Q: What does r2SCAN give for Fe5Rh3 in Im-3m?
A: The net magnetic moment is 2.31 μB/atom.

Task: estimate the r2SCAN result for Mg4NiPd3 in R-3m (no spin).
Answer: volume 15.2 Å³/atom

Q: What does r2SCAN give for LaNiAl6 in P4/mmm?
A: The bulk modulus is 91 GPa.

Q: What does r2SCAN give for La3NiZn3 in Imm2, #44?
A: The formation energy is -0.32 eV/atom.

Task: estimate the r2SCAN result for Ti3TaGa2N2 in P3m1, #156.
Answer: bulk modulus 186 GPa

Q: What does r2SCAN give for the (331) surface of PaPd2Sn in Fm-3m, #225?
A: The work function is 3.89 eV.

Q: What does the RPA on formation and cohesion (on r²SCAN's orbitals) give for Co2NbGa in Fm-3m, #225?
A: The cohesive energy by the RPA is 4.82 eV per atom.

Q: What does r2SCAN give for the (10-17) surface of LaMg2Ni9 in R-3m?
A: The surface energy is 1.89 J/m2.

Q: What does r²SCAN+rVV10 give for HgZn2Te3 in Cc, #9?
A: The formation energy is -0.41 eV/atom.

Q: What does r2SCAN give for Sr3Al2O6 in R-3?
A: The shear modulus is 52 GPa and the Young's modulus is 134 GPa.

Q: What does r2SCAN give for the (010) surface of NbNiAl in Imma, #74?
A: The surface energy is 2.60 J/m2.

Q: What does r²SCAN+U give for BaNi2(AsO4)2 in R-3?
A: The net magnetic moment is 0.00 μB/atom.

Task: estimate the r2SCAN result for the (100) surface of CaMoO3 in Pnma, #62.
Answer: surface energy 1.45 J/m2

Q: What does r2SCAN give for Mg7Hf(BO3)6 in R-3, #148?
A: The volume is 10.0 Å³/atom.

Task: estimate the diffusion Monte Carlo on cohesion (with LDA's fixed nodes, against r²SCAN) result for Ba4P2O in Cmce, #64.
Answer: correction by diffusion Monte Carlo to the cohesive energy -0.19 eV per atom

Q: What does r2SCAN give for Ba3AlSb3 in Cmce?
A: The formation energy is -1.14 eV/atom.